When rhodochrosite (manganese carbonate) (R-3c, rhombohedral) (-0.5% equibiaxial strain in (10-10)) is calculated with r2SCAN, the electron effective mass is 1.35 m0.
We ran PBE on monoclinic ordered Ge0.5Si2.5N4 (Pm, monoclinic) (-2.4% equibiaxial strain in (001)) (remark: doubtful) and found that its electron effective mass is 0.79 m0.
We ran r2SCAN on orthorhombic Ag3PS4 (silver thiophosphate) (Pmn21, orthorhombic) (+1.2% equibiaxial strain in (001)) and found that its electron effective mass is 0.25 m0.
When monoclinic Ta2O5 (tantalum pentoxide) (C2/m, monoclinic) (biaxially strained by -1.5% in the (001) plane, cell otherwise fixed) is calculated with optB88-vdW, the electron effective mass is 0.45 m0.
We ran r2SCAN on cubic Na2KBiF6 (Fm-3m, cubic) and found that its electron effective mass is 1.42 m0.
When rhombohedral Li2TaAsO6 (R3, rhombohedral) is calculated with r2SCAN, the electron effective mass is 0.73 m0.
We ran PBE on In3GaS4 (I422) (at 0.5 GPa) (remark: doubtful: the gap is so narrow that the bands may be inverted) and found that its electron effective mass is 0.40 m0.
We ran GLLB-SC on trigonal ordered Mg0.25Zn0.75O (P3m1, trigonal) (+0.8% equibiaxial strain in (0001)) and found that its electron effective mass is 0.29 m0.
When monoclinic InAl2BN4 (Cm, monoclinic) is calculated with optB88-vdW, the electron effective mass is 0.33 m0.
We ran PBEsol on monoclinic ordered Hf0.5Ti0.5O2 (Pc, monoclinic) (-1.5% equibiaxial strain in (010)) (remark: doubtful) and found that its electron effective mass is 3.12 m0.
We ran PBE on CsLiH4SO5 (Cm) (+3% biaxial strain in the (001) plane) and found that its electron effective mass is 0.98 m0.
When rhombohedral ordered Sc0.6Al0.4N (R-3m, rhombohedral) (+1.5% [1-100]/[0001] shear strain) is calculated with PBEsol (remark: doubtful), the electron effective mass is 0.32 m0.
When rhombohedral PbMgS2 (R3m, rhombohedral) is calculated with LDA, the electron effective mass is 0.51 m0.
When AlGaN2 (P3m1) (-1.5% uniaxial strain along [1-100]) is calculated with PBE, the electron effective mass is 0.23 m0.
When cubic BaTiO3 (Pm-3m) (at 4.5 GPa) is calculated with PBEsol, the electron effective mass is 0.54 m0. In the lab, BaTiO3 (phase not stated) at ambient pressure shows an electron mass of 10 m_e (smallest effective mass, slightly oxygen-deficient).
We ran PBEsol on Zn2STe (R3m) (+1.6% biaxial strain in the (0001) plane, other dimensions held) (remark: doubtful: the gap is so narrow that the bands may be inverted) and found that its electron effective mass is 0.10 m0.